Q: What does r2SCAN+rVV10 give for CuGe10MoTe8Se4 (space group P3m1)?
A: The D_calc is 6.08 g/cc, the E_hull (compound itself excluded from the hull) is 132 meV/atom and the cohesive energy E_c is 3.45 eV per atom.

Task: estimate the r2SCAN+rVV10 result for Sc16Sb15Te (space group Im-3m).
Answer: D_calc 5.51 g/cc, E_hull (compound itself excluded from the hull) -2 meV/atom, cohesive energy E_c 4.65 eV per atom and N(E_F) 0.17 per eV per atom

Task: estimate the r²SCAN result for Sr4TaN4 (space group P-1).
Answer: D_calc 5.44 g/cc, E_hull (compound itself excluded from the hull) 4 meV/atom and cohesive energy E_c 4.94 eV per atom

Task: estimate the r2SCAN+rVV10 result for KBi3O3SIF (space group P21/m).
Answer: D_calc 7.25 g/cc, E_hull (compound itself excluded from the hull) 53 meV/atom and cohesive energy E_c 3.70 eV per atom

Task: estimate the r2SCAN+D3 result for Li2ZrSnS4 (space group P2/c).
Answer: D_calc 3.74 g/cc and E_hull (compound itself excluded from the hull) 55 meV/atom

Task: estimate the r²SCAN result for Mg6Hg2Ti4O7 (space group P-3m1).
Answer: D_calc 6.28 g/cc, E_hull (compound itself excluded from the hull) 52 meV/atom, cohesive energy E_c 4.79 eV per atom and N(E_F) 0.13 per eV per atom

Q: What does r²SCAN give for La6TeO12 (space group R-3)?
A: The D_calc is 6.23 g/cc, the E_hull (compound itself excluded from the hull) is -34 meV/atom and the cohesive energy E_c is 6.43 eV per atom.

Q: What does r²SCAN give for Cu2Ti4O9 (space group C2/m)?
A: The D_calc is 3.81 g/cc, the E_hull (compound itself excluded from the hull) is 65 meV/atom and the cohesive energy E_c is 6.17 eV per atom.

Q: What does r²SCAN give for BaSrSiO4 (space group P212121)?
A: The D_calc is 5.08 g/cc, the E_hull (compound itself excluded from the hull) is -15 meV/atom and the cohesive energy E_c is 6.13 eV per atom.

Q: What does r2SCAN+rVV10 give for Cs3C14 (space group R-3)?
A: The D_calc is 4.22 g/cc, the E_hull (compound itself excluded from the hull) is 50 meV/atom, the cohesive energy E_c is 6.52 eV per atom and the N(E_F) is 0.33 per eV per atom.

Task: estimate the r2SCAN+rVV10 result for Cs4Mg3H10 (space group I4/mmm).
Answer: D_calc 3.62 g/cc, E_hull (compound itself excluded from the hull) 38 meV/atom and cohesive energy E_c 2.21 eV per atom

Q: What does r²SCAN give for MgHfB4 (space group Immm)?
A: The D_calc is 6.96 g/cc, the E_hull (compound itself excluded from the hull) is 55 meV/atom, the cohesive energy E_c is 6.04 eV per atom and the N(E_F) is 0.19 per eV per atom.

Task: estimate the r²SCAN result for Ba4Zn2O (space group P4/mmm).
Answer: D_calc 5.19 g/cc, E_hull (compound itself excluded from the hull) 80 meV/atom, cohesive energy E_c 2.82 eV per atom and N(E_F) 0.56 per eV per atom

Q: What does r²SCAN give for InAl2N3 (space group Cmc21)?
A: The D_calc is 4.92 g/cc, the E_hull (compound itself excluded from the hull) is 8 meV/atom and the cohesive energy E_c is 5.11 eV per atom.

Q: What does r²SCAN give for YScMg14 (space group P4/mmm)?
A: The D_calc is 2.12 g/cc, the E_hull (compound itself excluded from the hull) is 16 meV/atom, the cohesive energy E_c is 2.02 eV per atom and the N(E_F) is 0.53 per eV per atom.

Task: estimate the r²SCAN result for Cu3AsSe3S (space group Cm).
Answer: D_calc 5.41 g/cc, E_hull (compound itself excluded from the hull) 13 meV/atom, cohesive energy E_c 3.35 eV per atom and N(E_F) 0.20 per eV per atom

Q: What does r²SCAN give for Ta4Ir5Ga (space group P2/m)?
A: The D_calc is 18.73 g/cc, the E_hull (compound itself excluded from the hull) is 76 meV/atom, the cohesive energy E_c is 7.61 eV per atom and the N(E_F) is 0.62 per eV per atom.

Q: What does r²SCAN give for Li3Ga3SiTe4S4 (space group P-4)?
A: The D_calc is 3.90 g/cc and the cohesive energy E_c is 3.44 eV per atom.

Task: estimate the r²SCAN result for Mg3Be8Al6Si2N16 (space group P-3m1).
Answer: D_calc 3.12 g/cc, E_hull (compound itself excluded from the hull) 83 meV/atom and cohesive energy E_c 5.40 eV per atom

Q: What does r²SCAN give for RbScZr2O2N2 (space group P63mc)?
A: The D_calc is 5.80 g/cc, the E_hull (compound itself excluded from the hull) is 80 meV/atom, the cohesive energy E_c is 6.32 eV per atom and the N(E_F) is 0.07 per eV per atom.

Q: What does r²SCAN give for UAl3 (space group Pm-3m)?
A: The D_calc is 6.72 g/cc, the E_hull (compound itself excluded from the hull) is -36 meV/atom, the cohesive energy E_c is 4.34 eV per atom and the N(E_F) is 0.50 per eV per atom.
In experiments on UAl3 (Pm-3m), the density is 6.8 g/cm³ (AuCu3 type, X-ray density).

Task: estimate the r2SCAN+rVV10 result for MgHgTe2 (space group P3m1).
Answer: D_calc 5.85 g/cc, E_hull (compound itself excluded from the hull) 15 meV/atom and cohesive energy E_c 2.47 eV per atom

Q: What does r2SCAN+U give for KCr2O4 (space group P21/m)?
A: The D_calc is 3.70 g/cc and the N(E_F) is 0.438 per eV per atom.

Task: estimate the r2SCAN+rVV10 result for TaS2 (tantalum(IV) sulfide) (space group Ama2).
Answer: D_calc 6.67 g/cc, E_hull (compound itself excluded from the hull) 10 meV/atom and cohesive energy E_c 6.03 eV per atom
In experiments on TaS2 (phase not stated), the density is 6.86 g/cm³ and the cohesive energy is 5.87 eV per atom.

Task: estimate the r²SCAN result for Mn3Ga2C (space group P4132).
Answer: D_calc 7.40 g/cc, E_hull (compound itself excluded from the hull) 47 meV/atom, cohesive energy E_c 3.98 eV per atom and N(E_F) 0.27 per eV per atom

Q: What does r²SCAN give for Ta9Hg3N4 (space group P-31m)?
A: The D_calc is 15.85 g/cc, the cohesive energy E_c is 6.44 eV per atom and the N(E_F) is 0.32 per eV per atom.

Task: estimate the r²SCAN result for Pt4Si7 (space group P63/mmc).
Answer: D_calc 9.25 g/cc, E_hull (compound itself excluded from the hull) 22 meV/atom, cohesive energy E_c 5.52 eV per atom and N(E_F) 0.16 per eV per atom

Task: estimate the r2SCAN+rVV10 result for K12(AsO5)(AsO4)3 (space group P1).
Answer: D_calc 3.03 g/cc, E_hull (compound itself excluded from the hull) 37 meV/atom and cohesive energy E_c 4.01 eV per atom

Q: What does r²SCAN give for Sc4TcPt11 (space group I4/mmm)?
A: The D_calc is 15.94 g/cc, the E_hull (compound itself excluded from the hull) is 61 meV/atom, the cohesive energy E_c is 6.32 eV per atom and the N(E_F) is 0.48 per eV per atom.

Task: estimate the PBEsol result for TiB2 (titanium diboride) (space group I41/amd).
Answer: D_calc 4.62 g/cc, E_hull (compound itself excluded from the hull) 15 meV/atom and N(E_F) 0.05 per eV per atom
In experiments on TiB2 (P6/mmm), the density is 4.5 g/cm³ (pore-free).

Q: What does r2SCAN+rVV10 give for NaIrSeS (space group P3m1)?
A: The D_calc is 7.14 g/cc, the E_hull (compound itself excluded from the hull) is 15 meV/atom and the cohesive energy E_c is 4.41 eV per atom.

Q: What does PBEsol give for Zr2GeO6 (space group C2/c)?
A: The D_calc is 5.99 g/cc and the E_hull (compound itself excluded from the hull) is 29 meV/atom.